Compound & Case & Theory & Remark & Thermochemical threshold energy at 0 K [eV] \\
\hline
the gas-phase dissociative electron attachment e⁻ + Ru(MeCp)2 → Ru(MeCp)⁻ + MeCp & - & PBE0-D3(BJ)//ωB97X-D3(BJ) & not checked against measurements; a ground state's spin is unsure & 5.33 \\
gas-phase dissociative ionization e⁻ + MoMe(CO)2 → Mo(CO)2 + CH3⁺ + 2 e⁻ & - & r²SCAN-D4//ωB97X-D3(BJ) & not checked against measurements; a ground state's spin is unsure & 12.62 \\
gas-phase dissociative ionization e⁻ + B(allyl)Cl2 → B(allyl)Cl⁺ + Cl + 2 e⁻ & - & PBE0-D3(BJ)//ωB97X-D3(BJ) & not checked against measurements & 11.65 \\
the gas-phase dissociative ionization e⁻ + IrBr3 → IrBr2⁺ + Br + 2 e⁻ & - & B2GP-PLYP-D3(BJ)//ωB97X-D3(BJ) & not checked against measurements; a ground state's spin is unsure & 11.68 \\
gas-phase dissociative electron attachment e⁻ + TaF5(OMe2) → TaF4(OMe2)⁻ (as loosely held pieces) + F & - & PBE0-D3(BJ)//ωB97X-D3(BJ) & not checked against measurements & 4.93 \\
gas-phase ion-pair formation e⁻ + AlCl2(SMe) → AlCl(SMe)⁺ + Cl⁻ + e⁻ & - & r²SCAN-D4//ωB97X-D3(BJ) & not checked against measurements & 8.70 \\
the gas-phase dissociative electron attachment e⁻ + GeF2I2 → GeFI2⁻ + F & - & CCSD(T)//ωB97X-D3(BJ) & not checked against measurements & 1.27 \\
gas-phase dissociative electron attachment e⁻ + CF2=CFCH=CH2 → CF2CFCHCH⁻ + H & parent molecule: 1,1,2-trifluoro-1,3-butadiene & ωB97M-V//ωB97X-D3(BJ) & not checked against measurements & 3.34 \\
F⁻ + AlI⁺ ion-pair channel of gas-phase AlFI under electron impact & - & B2GP-PLYP-D3(BJ)//ωB97X-D3(BJ) & not checked against measurements & 9.97 \\
the gas-phase dissociative ionization e⁻ + RuO2I2 → RuO2I⁺ + I + 2 e⁻ & - & PBE0-D3(BJ)//ωB97X-D3(BJ) & not checked against measurements; includes a large, rough spin-orbit shift; a ground state's spin is unsure & 11.34 \\
dissociative (e,2e) reaction of gas-phase MoO$_2$Cl(OH) leading to neutral MoO$_2$(OH) and the Cl⁺ ion & - & B2GP-PLYP-D3(BJ)//ωB97X-D3(BJ) & not checked against measurements & 17.29 \\
polar dissociation of an isolated SiF$_3$(SH) molecule to SiF$_3$⁺ and SH⁻ by electron impact & - & r²SCAN-D4//ωB97X-D3(BJ) & not checked against measurements & 11.01 \\
gas-phase dissociative ionization e⁻ + SH(OEt) → S(OEt) + H⁺ + 2 e⁻ & - & r²SCAN-D4//ωB97X-D3(BJ) & not checked against measurements & 16.74 \\
gas-phase dissociative electron attachment e⁻ + Sn(vinyl)3 → Sn(vinyl)2 + C2H3⁻ & - & PBE0-D3(BJ)//ωB97X-D3(BJ) & not checked against measurements & 1.33 \\
gas-phase ion-pair formation e⁻ + BCl(NMe2) → BCl⁻ + NMe2⁺ + e⁻ & - & ωB97M-V//ωB97X-D3(BJ) & not checked against measurements; a ground state's spin is unsure; the ion is taken intact, though it has a lower isomer & 12.51 \\
gas-phase dissociative ionization e⁻ + AlH2(NEtMe2) → AlH(NEtMe2) + H⁺ + 2 e⁻ & - & PBE0-D3(BJ)//ωB97X-D3(BJ) & not checked against measurements & 16.16 \\
the gas-phase ion-pair formation e⁻ + CaF → Ca⁺ + F⁻ + e⁻ & - & PBE0-D3(BJ)//ωB97X-D3(BJ) & not checked against measurements & 8.31 \\
gas-phase dissociative electron attachment e⁻ + Ru(cod)(CO)2 → Ru(CO)2⁻ + cod & cod: 1,5-cyclooctadiene & ωB97M-V//ωB97X-D3(BJ) & not checked against measurements & 1.47 \\
gas-phase dissociative ionization e⁻ + PH2(OEt) → PH2 + OEt⁺ (rearranged) + 2 e⁻ & - & CCSD(T)//ωB97X-D3(BJ) & not checked against measurements & 9.70 \\
gas-phase DEA process e⁻ + Co(NO) → Co + NO⁻ & - & ωB97M-V//ωB97X-D3(BJ) & not checked against measurements; the double hybrid and the other functionals disagree; a ground state's spin is unsure; spin-contaminated; lacks the spin-orbit correction & 1.15 \\
reaction AsH$_2$(CF$_3$)(g) + e⁻ → AsH(CF$_3$)⁻(g) + H(g) & - & PBE0-D3(BJ)//ωB97X-D3(BJ) & not checked against measurements & 1.20 \\
gas-phase ion-pair formation e⁻ + SeH(OtBu) → Se(OtBu)⁺ + H⁻ + e⁻ & - & CCSD(T)//ωB97X-D3(BJ) & not checked against measurements & 10.47 \\
gas-phase dissociative ionization e⁻ + Sn(NEtMe) → Sn⁺ + NEtMe + 2 e⁻ & - & PBE0-D3(BJ)//ωB97X-D3(BJ) & not checked against measurements & 9.57 \\
dissociative (e,2e) reaction of gas-phase C$_2$H$_3$ leading to neutral CH$_2$C and the H⁺ ion & parent molecule: vinyl radical & CCSD(T)//ωB97X-D3(BJ) & not checked against measurements & 16.94 \\
gas-phase dissociative ionization e⁻ + SiMe(NH2)3 → Si(NH2)3⁺ + CH3 + 2 e⁻ & - & PBE0-D3(BJ)//ωB97X-D3(BJ) & not checked against measurements & 9.27 \\
dissociative (e,2e) reaction of gas-phase CrOCl$_3$ leading to neutral CrOCl$_2$ and the Cl⁺ ion & - & B2GP-PLYP-D3(BJ)//ωB97X-D3(BJ) & not checked against measurements; spin-contaminated & 14.77 \\
gas-phase dissociative ionization e⁻ + SiH3(StBu) → SiH3 + StBu⁺ (rearranged) + 2 e⁻ & - & B2GP-PLYP-D3(BJ)//ωB97X-D3(BJ) & not checked against measurements & 9.91 \\
gas-phase electron-impact dissociative ionization e + CH$_2$Br$_2$ → CHBr$_2$⁺ + H + 2e & - & ωB97M-V//ωB97X-D3(BJ) & - & 12.17 \\
the gas-phase dissociative ionization e⁻ + InMe3(thf) → InMe2(thf)⁺ + CH3 + 2 e⁻ & thf: tetrahydrofuran & r²SCAN-D4//ωB97X-D3(BJ) & not checked against measurements & 7.42 \\
the gas-phase dissociative ionization e⁻ + Hdmae → (CH3)2NCHCH2OH + H⁺ + 2 e⁻ & parent molecule: 2-dimethylaminoethanol & CCSD(T)//ωB97X-D3(BJ) & - & 17.52 \\
the gas-phase dissociative electron attachment e⁻ + GaCl2(OSiMe3) → GaCl2 + OSiMe3⁻ & - & PBE0-D3(BJ)//ωB97X-D3(BJ) & not checked against measurements & 1.51 \\
reaction TiOCl$_2$(g) + e⁻ → TiOCl⁻(g) + Cl(g) & - & PBE0-D3(BJ)//ωB97X-D3(BJ) & not checked against measurements & 2.95 \\